## CaLaGe₂ (#38)
r2SCAN results
B_0: 60 GPa